First-principles data

We ran rev-vdW-DF2 on Ru(EtCp)2 adsorbed on bare Cu(100) (coverage 0.99 per nm², intact) (remark: partly dissociated, with a bond stretched by over 18%) and found that its shortest bond from adsorbate Ru to surface Cu is 2.59 Å.